formula	space group	method	volume per atom [Å3/atom]
Al<sub>7</sub>Nb<sub>3</sub>Ru<sub>2</sub>	Fmmm	PET-OMat-S (machine-learned potential)	16